Formula; System; Theory; Remark; Result
dissociative electron attachment to gas-phase HfH2F yielding H⁻ and HfHF; -; r2SCAN-D4//ωB97X-D3(BJ); "not checked against measurements; a structure keeps a stray imaginary mode"; 0 K thermochemical threshold energy 2.57 eV
the gas-phase reaction TaMe5 + HF → TaMe4F + CH4; -; r2SCAN-D4//PBE0-D3(BJ); -; enthalpy change of the reaction at 298 K -219.5 kJ mol⁻¹
diamond (C); diffusion of interstitial chlorine, path: the lowest for long-range travel, charge -1; r²SCAN; "a change of spin could lower the barrier; this method missed its lab check"; "lowest eigenvalue of the saddle-point elastic dipole tensor relative to the orientation-averaged ground state (positive for lattice expansion) -19.6 eV; ΔP_2 (ΔP_1 ≤ ΔP_2 ≤ ΔP_3), principal values of the saddle-point elastic dipole minus the orientation-averaged ground-state dipole, positive = expansive 14.2 eV; largest eigenvalue of ΔP_ij = P_ij(saddle) − ⟨P_ij(ground state)⟩ averaged over orientations (positive for lattice expansion) 16.6 eV"
a-In–Ga–Zn–O with cation ratio In:Ga:Zn = 1:2:1; "Ga atom (bonded to 4 O; 2.85 Å from the defect) at interstitial H (charge -1; as H on metal; nearest metals Zn at 1.6 Å, In at 1.9 Å, Ga at 2.8 Å, In at 2.9 Å and In at 2.9 Å)"; r²SCAN; "such values missed their lab check; a learned potential made the glass; usually not the lowest form at this charge"; "⁷¹Ga C_Q 10.0 MHz; electric field gradient asymmetry parameter 0.75"
reaction Ni(Me-amd)2(g) + 2 Al(CH3)3(g) → Ni(s) + 2 Al(Me-amd)(CH3)2(g) + 1/3 C2H2(g) + 4/3 CH4(g); Me-amd: N,N'-dimethylacetamidinate; ωB97M(2) with measured sublimation enthalpies; the same calculation in ωB97M-V missed its lab check; 298 K reaction enthalpy -3.20 eV
clean (0001) surface of cobalt; C atom (bonded to F and 2 C, and to 2 Co of the surface) of intact adsorbed hexafluorobutadiene, coverage 1.19 per nm²; RPBE ΔSCF on r2SCAN+rVV10 geometries; its lab check passed, but had no case like this; C 1s binding energy (referenced to the Fermi level, calibrated to one measured line) 286.40 eV
clean Si(100)-p(2×2) buckled-dimer surface after addition of 0.8 HF per nm²; recoil ejection of F from the surface, kick along the outward normal to the F atom, which has 1 F-Si bond to the surface and is outermost, 1.18 nm² cell at 0 K, one trajectory after a recoil of 6.822 eV; r2SCAN molecular dynamics; -; "restoring force on F at 6.76 fs 3.84 eV/Å; restoring force on F at 14.83 fs 3.00 eV/Å; restoring force on F at 23.83 fs 2.15 eV/Å; restoring force on F at 35.83 fs 1.08 eV/Å; restoring force on F at 49.33 fs 0.51 eV/Å"
amorphous In-Ga oxide (In:Ga = 1:1); "Ga atom (bonded to 4 O; to 5 O without the defect; 2.16 Å from the defect) at an O vacancy holding two H (charge +2; as one H on metal and a hydroxyl; the missing O was bonded to 1 In and 2 Ga; nearest metals In at 2.0 Å, Ga at 2.2 Å, Ga at 2.2 Å, Ga at 3.2 Å and In at 3.3 Å)"; r²SCAN; "such values missed their lab check; a learned potential made the glass; the structure isn't a minimum in HSE06"; "⁷¹Ga C_Q 28.6 MHz; electric field gradient asymmetry parameter 0.68"